First-principles data

When aluminum telluride (Al₂Te₃) (space group Cc, no. 9) is calculated with r²SCAN+rVV10, the heat of formation is -0.53 eV atom⁻¹. In the lab, Al2Te3 (phase not stated) shows a formation enthalpy of -78 kcal/mol (298 K, combustion microbomb calorimetry).
We ran r²SCAN+rVV10 on cesium mercury manganese chloride (CsHgMnCl₅) (space group Imma, no. 74) and found that its heat of formation is -1.53 eV atom⁻¹.
We ran HSEsol on thallium tantalum sulfide (Tl₃TaS₄) (space group P4̄3m, no. 215) and found that its heat of formation is -0.57 eV atom⁻¹.
We ran DFT-PBE on potassium copper cobalt sulfide (KCuCoS₃) (space group Cmcm, no. 63) and found that its heat of formation is -0.45 eV atom⁻¹.
We ran DFT-r2SCAN on PdLi₂GeO₄ (space group P4/nmm, no. 129) (non-spin-polarized) and found that its heat of formation is -1.61 eV atom⁻¹.
When Cs2HfS3 (space group C2/m) is calculated with DFT-PBE, the heat of formation is -1.47 eV atom⁻¹.
We ran r²SCAN+rVV10 on iron sulfide (FeS) (space group P4₂/mnm, no. 136) and found that its heat of formation is -0.49 eV atom⁻¹. When FeS (α, P-62c) is measured, the formation enthalpy is -100 kJ/mol (298 K).
We ran DFT-PBE on potassium calcium iodide (KCaI₃) (space group Cmcm, no. 63) and found that its heat of formation is -1.58 eV atom⁻¹.
When lithium titanium chloride (LiTiCl₃) (space group C222, no. 21) is calculated with r²SCAN+U+rVV10, the heat of formation is -1.93 eV atom⁻¹.
We ran DFT-r2SCAN on strontium iridium phosphide (SrIr₂P₂) (space group P3₂21, no. 154) and found that its heat of formation is -1.04 eV atom⁻¹.
We ran DFT-r2SCAN on BeSO₄ (space group Cc, no. 9) and found that its heat of formation is -1.97 eV atom⁻¹. In experiments on BeSO4 (α, I-4), the formation enthalpy is -288.05 kcal/mol (298 K).
We ran DFT-HSE06 on LiOH·H₂O (space group C2/m, no. 12) and found that its heat of formation is -1.34 eV atom⁻¹. As measured, it has a formation enthalpy of -790.5 kJ/mol for LiOH(H2O) (298 K).
We ran DFT-PBE on sodium lithium arsenide (Na₆Li₃As) (space group Pmmn, no. 59) and found that its heat of formation is -0.22 eV atom⁻¹.
We ran DFT-r2SCAN on rubidium lithium vanadium oxide (Rb₂LiVO₄) (space group Cmc2₁, no. 36) and found that its heat of formation is -2.44 eV atom⁻¹.
When mullite-type Mn₂YO₅ is calculated with r²SCAN+U, the heat of formation is -2.67 eV atom⁻¹.
We ran r²SCAN+rVV10 on FeC₂N₂ (space group P3̄1m, no. 162) and found that its heat of formation is 0.21 eV atom⁻¹.